Computed values

amorphous In-Ga oxide (In:Ga = 2:1), In atom (bonded to 6 O; 3.60 Å from the defect) at an O vacancy with one H 4.3 Å away (charge -1; as H on metal; the missing O was bonded to 2 In and 1 Ga; the metals nearest to the vacant site are In at 1.8 Å, In at 2.0 Å, In at 2.2 Å, In at 2.3 Å and In at 3.8 Å) by DFT-r2SCAN (remark: not checked against measurements; a learned potential made the glass; it may ionize in a larger cell; metals trap two of the electrons, and in HSE06 such forms are almost never as stable as charge +1; without the cell's charged background, about 0.2 eV higher per unit of positive charge; with the core hole its sign may differ) → ΔEB(In 1s, initial state) with respect to the pristine-film In average -0.65 eV, initial-state ΔBE(In 1s) vs. the same atom without the defect -0.12 eV
amorphous In-Ga-Zn oxide (In:Ga:Zn = 10:1:1), In atom (bonded to 5 O; to 6 O without the defect; 2.38 Å from the defect) at an O vacancy with one H 2.5 Å away (charge -1; as H on metal; the missing O was bonded to 3 In and 1 Ga; the metals nearest to the vacant site are Ga at 1.6 Å, In at 2.1 Å, In at 2.2 Å, In at 2.4 Å and In at 3.6 Å) by DFT-r2SCAN (remark: not checked against measurements; a learned potential made the glass; the structure isn't a minimum in HSE06; metals trap two of the electrons, and in HSE06 such forms are almost never as stable as charge +1; without the cell's charged background, about 0.2 eV higher per unit of positive charge; with the core hole its sign may differ) → ΔEB(In 1s, initial state) with respect to the pristine-film In average 0.03 eV, initial-state ΔBE(In 1s) vs. the same atom without the defect 0.24 eV
a-InGaZnO4 obtained at a quenching rate of 270 K ps⁻¹, In atom (bonded to 6 O; 3.01 Å from the defect) at interstitial H (charge +1; as a hydroxyl; nearest metals Zn at 2.3 Å, Zn at 2.5 Å, Ga at 2.7 Å, Ga at 3.0 Å and In at 3.0 Å) by DFT-r2SCAN (remark: not checked against measurements; a learned potential made the glass; without the cell's charged background, about 0.2 eV higher per unit of positive charge; with the core hole its sign may differ) → ΔEB(In 1s, initial state) with respect to the pristine-film In average 0.29 eV, initial-state ΔBE(In 1s) vs. the same atom without the defect 0.16 eV